DFT results

| compound | system | functional | remark | thermochemical onset at 0 K [eV] |
|---|---|---|---|---|
| gas-phase reaction of Pt(PF3) with a free electron to produce Pt and the PF3⁻ anion | - | ωB97M-V//ωB97X-D3(BJ) | not checked against measurements; unsure, as CCSD(T) disagrees; includes a large, rough spin-orbit shift; a ground state's spin is unsure | 2.98 |
| gas-phase dissociative ionization e⁻ + Ru(EtCp)(CO)2 → Ru(CO)2 + EtCp⁺ + 2 e⁻ | - | r²SCAN-D4//ωB97X-D3(BJ) | not checked against measurements; a ground state's spin is unsure | 11.79 |
| electron-attachment-induced NH2 loss from gas-phase MoF5(NH2) giving MoF5⁻ | - | PBE0-D3(BJ)//ωB97X-D3(BJ) | not checked against measurements | -1.05 |
| gas-phase ion-pair formation e⁻ + ZrF4(NCMe) → ZrF3(NCMe)⁺ + F⁻ + e⁻ | NCMe: acetonitrile | ωB97M-V//ωB97X-D3(BJ) | not checked against measurements | 8.94 |
| gas-phase ion-pair formation e⁻ + InMe2(OSiH3) → InMe2⁺ + SiH3O⁻ + e⁻ | - | ωB97M-V//ωB97X-D3(BJ) | not checked against measurements | 6.93 |
| gas-phase reaction e + SiH(NSi2H6) → Si(NSi2H6) + H⁺ + 2e | - | r²SCAN-D4//ωB97X-D3(BJ) | not checked against measurements | 16.66 |
| reaction B2Cl4(g) + e⁻ → BCl2BCl⁺(g) + Cl⁻(g) + e⁻ | parent molecule: diboron tetrachloride | r²SCAN-D4//ωB97X-D3(BJ) | not checked against measurements | 8.75 |
| electron-attachment-induced cleavage of vapor-phase HCNH into neutral HCN and the atomic hydrogen anion | parent molecule: iminomethyl radical | r²SCAN-D4//ωB97X-D3(BJ) | not checked against measurements | 0.33 |
| the gas-phase dissociative electron attachment e⁻ + SnF2(OH) → SnF2⁻ + OH | - | r²SCAN-D4//ωB97X-D3(BJ) | not checked against measurements | 0.56 |
| dissociative electron attachment to gas-phase AlCl2(NSi2H6) yielding AlCl(NSi2H6)⁻ + Cl | - | ωB97M-V//ωB97X-D3(BJ) | not checked against measurements | 2.81 |
| the gas-phase dissociative ionization e⁻ + GaI2 → GaI⁺ + I + 2 e⁻ | - | B2GP-PLYP-D3(BJ)//ωB97X-D3(BJ) | not checked against measurements | 10.12 |
| reaction GeHF3(g) + e⁻ → GeHF2⁺(g) + F⁻(g) + e⁻ | - | ωB97M-V//ωB97X-D3(BJ) | not checked against measurements | 11.03 |
| gas-phase ion-pair formation e⁻ + Ti(NMe2)3 → Ti(NMe2)2⁺ + NMe2⁻ + e⁻ | - | r²SCAN-D4//ωB97X-D3(BJ) | not checked against measurements | 8.78 |
| the gas-phase ion-pair formation e⁻ + GeCl3(NC4H8) → GeCl3⁻ + NC4H8⁺ (rearranged) + e⁻ | ligand: pyrrolidino | PBE0-D3(BJ)//ωB97X-D3(BJ) | not checked against measurements | 4.44 |
| gas-phase dissociative ionization e⁻ + 1,3,5-C6H3F3 → C6H2F3 (SMILES Fc1[c]c(F)cc(F)c1) + H⁺ + 2 e⁻ | parent molecule: 1,3,5-trifluorobenzene | ωB97M-V//ωB97X-D3(BJ) | - | 18.56 |
| gas-phase dissociative electron attachment e⁻ + MeOH → CH3 + OH⁻ | parent molecule: methanol | B2GP-PLYP-D3(BJ)//ωB97X-D3(BJ) | not checked against measurements | 2.05 |
| the gas-phase dissociative electron attachment e⁻ + NiOF → NiF + O⁻ | - | PBE0-D3(BJ)//ωB97X-D3(BJ) | not checked against measurements | 2.61 |
| gas-phase dissociative ionization e⁻ + AlF3(OMe2) → AlF3⁺ + Me2O + 2 e⁻ | - | CCSD(T)//ωB97X-D3(BJ) | not checked against measurements | 16.11 |
| dissociative electron attachment to gas-phase SiFClBr yielding SiFCl⁻ + Br | - | CCSD(T)//ωB97X-D3(BJ) | not checked against measurements | 1.24 |
| gas-phase electron-impact dissociative ionization SnH(SiH3) + e⁻ → SiH3⁺ + SnH + 2e⁻ | - | B2GP-PLYP-D3(BJ)//ωB97X-D3(BJ) | not checked against measurements | 10.21 |
| the gas-phase dissociative ionization e⁻ + Si(OMe)3(OPh) → Si(OMe)3 + OPh⁺ + 2 e⁻ | - | ωB97M-V//ωB97X-D3(BJ) | not checked against measurements | 13.20 |
| gas-phase ion-pair formation e⁻ + HNsBu2 → NsBu2⁺ (rearranged) + H⁻ + e⁻ | parent molecule: di-sec-butylamine | r²SCAN-D4//ωB97X-D3(BJ) | not checked against measurements | 7.62 |
| dissociative electron attachment to gas-phase SnHI3 yielding SnI3⁻ + H | - | B2GP-PLYP-D3(BJ)//ωB97X-D3(BJ) | not checked against measurements | -1.34 |
| reaction MoF5(g) + e⁻ → MoF4⁺(g) + F⁻(g) + e⁻ | - | ωB97M-V//ωB97X-D3(BJ) | not checked against measurements | 10.18 |